Calculated properties

We ran HSE06 on r²SCAN geometries on an extra Sn atom in amorphous ZrO2 (charge 0, mean over cells' lowest sites) (remark: not checked against measurements; a learned potential made the glass) and found that its formation energy with μ_Sn set to the energy of an isolated Sn atom is -0.17 eV. We ran r²SCAN+rVV10 on rescaled r²SCAN geometries on the bound O–vacancy pair, with the vacancy on the V site, in VC [Fm-3m, #225] (O next to 5 V, host C displaced off the lattice sites, including the vacancy's formation, O taken from O2 gas, removed V referred to the pure element) (remark: not checked against measurements; run without spin, though r2SCAN would give the crystal moments) and found that its solution energy E_sol excluding zero-point energy is 1.08 eV and its heat of solution with the ZPE correction calculated in r2SCAN is 1.10 eV. When an Au atom inserted into amorphous Ta2N (relaxed from the largest voids, mean over sites) is calculated with RPBE on r²SCAN geometries (remark: not checked against measurements; a learned potential made the glass; an estimate, as the glass settled further at some sites), the insertion energy relative to bulk Au is 0.61 eV. When an Al atom inserted into amorphous As2Se3 (charge +1, Fermi level at mid-gap, mean over cells' lowest sites) is calculated with r²SCAN+rVV10 on r²SCAN geometries (remark: not checked against measurements; a learned potential made the glass; the guest binds to a flaw of the glass in some cells), the insertion energy relative to bulk Al is -1.69 eV and the formation energy with μ_Al set to the energy of an isolated Al atom is -5.43 eV. When interstitial He in RuO2 [P42/mnm] (most stable site, He next to 6 O and 2 Ru, He taken from He gas) is calculated with RPBE on rescaled r²SCAN geometries (remark: not checked against measurements; run without spin, though r2SCAN would give the crystal moments), the solution energy E_sol excluding zero-point energy is 2.32 eV and the heat of solution with the ZPE correction calculated in r2SCAN is 2.43 eV. We ran RPBE on r²SCAN geometries on Ca_Zr in ZrB2 [P6/mmm, #191] (rich limits set by the pure elements or spontaneous vacancies, ignoring other compounds) (remark: not checked against measurements; may not be converged with the cell's size) and found that its Ca impurity formation energy in the Zr-rich limit, referenced to bulk Ca is 2.73 eV and its Ca impurity formation energy in the B-rich limit, referenced to bulk Ca is -0.26 eV. We ran RPBE on r²SCAN geometries on Be_Ti in TiN [Fm-3m, #225] (remark: not checked against measurements) and found that its heat of solution of beryllium (references: bulk Be and bulk Ti) is 2.38 eV. When the bound Br–vacancy pair, with the vacancy on the Ti site, in TiAl [P4/mmm, #123] (Br next to 4 Ti and 8 Al, including the vacancy's formation, Br taken from Br2 gas, removed Ti referred to the pure element) is calculated with r²SCAN (remark: not checked against measurements; run without spin, though r2SCAN would give the crystal moments), the solution energy E_sol excluding zero-point energy is 2.32 eV and the dissolution energy including zero-point vibrational energy is 2.33 eV.